{"formula": "PdPt3Si4", "sg": "Cm, monoclinic", "xc": "PET-OMat-S (machine-learned potential)", "E_f [eV atom⁻¹]": -0.64}
{"formula": "TiTaMo4", "sg": "Cmmm, orthorhombic", "xc": "RPA@r2SCAN", "E_f [eV atom⁻¹]": -0.16}
{"formula": "infinite-layer nickelate GdNiO2", "case": "at 4 GPa", "xc": "r²SCAN", "magnetic moment per atom [μ_B/atom]": 1.99}
{"formula": "CuAlSnSe4", "sg": "I-4, tetragonal", "xc": "r2SCAN0", "calculated direct band gap [eV]": 2.626, "optical transition energy (median) [eV]": 6.717}
{"formula": "Cu6MgGe", "sg": "Cmmm, orthorhombic", "case": "P4/mmm order", "xc": "r²SCAN", "V/N [Å^3/atom]": 12.6}
{"formula": "Zn3Cd5Se4Te4", "sg": "Cm, monoclinic", "xc": "HSE12", "calculated direct band gap [eV]": 1.346, "optical transition energy (median) [eV]": 5.730}
{"formula": "BaSrLaRuO6", "sg": "F-43m, cubic", "xc": "PBEsol+SOC", "remark": "not the ground state", "maximum site-projected spin moment [μ_B]": 1.927, "largest single-atom μ_orb (magnitude) [μ_B]": 0.031}
{"formula": "Ti2V2SiGe", "sg": "I4mm, tetragonal", "case": "on the lattice of Hf2V2SiGe", "xc": "PBEsol", "electronic density of states near the Fermi level (within about 0.2 eV) [states/eV per atom]": 0.631}
{"formula": "hcp Ni", "sg": "P63/mmc", "case": "+3% uniaxial strain along [0001], other dimensions held", "xc": "WC", "calculated electronic band gap [eV]": 0.00, "experimental value": "unstrained Ni (Fm-3m): band gap 0 eV (a metal, no gap)"}
{"formula": "SmNiRuGe2", "sg": "I-4m2, tetragonal", "xc": "PBEsol", "magnetic moment per atom [μ_B/atom]": 1.16}
{"formula": "Sc2TaN3O", "sg": "Immm, orthorhombic", "xc": "r²SCAN", "electron band mass [mₑ]": 0.24}
{"formula": "Zr6RuCd2", "sg": "P-62m", "xc": "SevenNet-l3i5 (machine-learned potential)", "lowest q = 0 optical phonon frequency ν_opt (minus sign if imaginary) [1/cm]": 40.57}
{"formula": "V11Co", "sg": "Immm, orthorhombic", "case": "-1.2% uniaxial strain along [001]", "xc": "MEAM (force field)", "elastic strain energy [meV/atom]": 0.851, "stress along the uniaxial loading direction (positive for tension) [GPa]": -1.673}
{"formula": "YLuTa2O8", "sg": "I-4", "xc": "PBE0", "calculated direct band gap [eV]": 7.001}
{"formula": "HoCsSe2", "sg": "R-3m", "xc": "PBEsol", "calculated electronic band gap [eV]": 0.16}
{"formula": "barium hexafluoroiridate(IV)", "sg": "R-3m, rhombohedral", "case": "+3% uniaxial strain along [11-20]", "xc": "PBEsol", "calculated electronic band gap [eV]": 0.00}
{"formula": "Mg2In2O5", "sg": "P63/mmc", "xc": "HSE12s", "calculated direct band gap [eV]": 3.404, "orientationally averaged effective hole mass (harmonic average) [mₑ]": 3.046}
{"formula": "Zr2AlC MAX phase", "xc": "HSE06", "elastic constant C33 [GPa]": 248.3, "elastic constant C44 [GPa]": 101.4, "Poisson's ratio (Hill)": 0.194, "isotropic aggregate V_P [km s⁻¹]": 7.159, "transverse acoustic velocity v_T in polycrystalline form [km s⁻¹]": 4.411, "Θ_D (elastic) [K]": 561.0}
{"formula": "ZnTiF6", "sg": "Fm-3m", "case": "at 16 GPa", "xc": "HSE06", "lattice parameter along the a axis [angstrom]": 7.474, "ρ [g/cm³]": 3.616, "mean nearest-neighbour distance [angstrom]": 1.830, "distance from zinc to the closest atom in its first coordination shell [angstrom]": 1.920, "longest Zn–X distance (X = first-shell neighbor) [angstrom]": 1.920, "volume change [%]": -11.90}
{"formula": "MnFeCoNi", "sg": "Pmmm, orthorhombic", "case": "at 3 GPa", "xc": "PBEsol", "electronic density of states near the Fermi level (within about 0.4 eV) [states/eV per atom]": 1.335, "maximum site-projected spin moment [μ_B]": 2.249}
{"formula": "Y4CdAuZn2", "sg": "Pmm2, orthorhombic", "xc": "PBEsol", "E_f [eV atom⁻¹]": -0.48}
{"formula": "NbW2Al", "sg": "I41/amd", "xc": "r²SCAN", "E_f [eV atom⁻¹]": 0.13}
{"formula": "NaAc2OsSe6", "sg": "Fm-3m, cubic", "xc": "r²SCAN", "lattice parameter along the a axis [angstrom]": 10.07, "ρ [g/cm³]": 7.415, "mean nearest-neighbour distance [angstrom]": 2.680}
{"formula": "CTe2", "sg": "Pbcn", "case": "-1.6% biaxial strain in the (001) plane", "xc": "rVV10", "V/N [Å^3/atom]": 33.1}